Computed values

When Br₄MgNa₂ (Cmmm, #65) is calculated with r2SCAN meta-GGA, the formation energy is -1.76 eV/atom.

When CuO₃Sr₂ (Immm, #71) is calculated with r²SCAN+U, the density is 5.47 g/cm³ and the energy above competing phases is -30 meV/atom.

We ran diffusion Monte Carlo on cohesion (with LDA's fixed nodes, against r²SCAN+rVV10) on ScAlTe3 (Ama2) and found that its correction by diffusion Monte Carlo to the cohesive energy is -0.13 eV per atom.

When the (210) face of ErPtSi (Pnma, #62) is calculated with r2SCAN meta-GGA, the work function is 3.90 eV.

When Al₉Mg₂Sr₃ (Immm, #71) is calculated with r2SCAN meta-GGA, the formation energy is -0.20 eV/atom.

We ran HSE06 hybrid DFT on Ni2GeO4 (Fd-3m) and found that its net magnetic moment is 0.00 μB/atom.

When CaN₈Si₆ (Imm2, #44) is calculated with r2SCAN meta-GGA, the density is 3.03 g/cm³, the energy above competing phases is 43 meV/atom and the cohesive energy is 5.82 eV/atom.

We ran r2SCAN meta-GGA on Nb₃PdS₆ (P6₃22, #182) and found that its formation energy is -1.14 eV/atom.